DFT-PBEsol predicts that the (010) surface of MgCoF4 in Cmmm (9.9 Å film) has a ⟨d_NN⟩ of 1.972 Å, a slab thickness between the outermost nuclei of 9.195 Å and a minimum nearest-neighbour distance of 1.916 Å.

DFT-r2SCAN gives a neutral missing Bi atom in cubic BiNa3Se4 in I-43m (32-atom supercell) a mean radial displacement of the defect's first coordination shell (positive outward) of -0.822 Å and a maximum host-atom displacement of 2.347 Å.

MEAM (force field) gives the rhombohedral iron palladium(11-20) surface in R-3m (film thickness 8.1 Å) a surface energy of 2.0 J/m2.

rigid-ion Morse (force field) predicts that the zinc-blende magnesium oxide(110) surface (film thickness 9.6 Å) has a surface energy of 1.3 J/m2. As measured, MgO (Fm-3m) has a mean surface energy of 1 J/m² (298 K, in vacuum).

DFT-r2SCAN gives Y2ScInF12 in I-42m a formation enthalpy of -3.9 eV per atom.

AM05 gives a neutral Mn vacancy in Sc2MnSe4 in Fd-3m (28-atom cell, from the pure elements) (remark: doubtful: it includes the strain energy of another functional's geometry) a formation energy of 1.4 eV.

DFT (LDA) gives a two-dimensional structure of 4Hb-tantalum diselenide in P6_3/mmc (2-layer slab) an electronic density of states near the Fermi level (within about 0.2 eV) of 0.679 states/eV per atom.

DFT-PBEsol gives a neutral missing Ir atom in tetragonal iridium oxide in P4_2/mnm (24-atom supercell) a mean radial displacement of the defect's first coordination shell (positive outward) of 0.096 Å and a maximum host-atom displacement of 0.134 Å.

MACE-MPA-0 (machine-learned potential) predicts that an Ag-on-Zn substitution in stannite-type GaZn2CuS4 (on 1 of 8 sublattice sites) has a substitutional energy of 1.6 eV.

DFT (LDA) gives monoclinic In2AlScO6 in Cm an electron effective mass m* of 0.31 m0.

PW91 predicts that trigonal Cd3SeTe2 in P3m1 has a calculated direct band gap of 0.427 eV.

DFT-PBEsol gives a S-on-P substitution in hexagonal tungsten phosphide in P-6m2 (12.5% S doping) an electronic density of states near the Fermi level (within about 0.4 eV) of 0.392 states/eV per atom.